Simulation summary

Q: What does r2SCAN give for the recoil ejection of O from the surface of bare rutile GeO2(110) (kick along the outward normal to the O atom, which has 2 O-Ge bonds to the surface and is outermost, 1.07 nm² cell at 0 K)?
A: The mean length of its O-Ge bonds to the surface (before the kick) is 1.80 Å, the Bader effective charge of the struck oxygen atom before momentum transfer is -1.13 e and the average Bader charge on the bonded Ge neighbours prior to recoil is 2.37 e.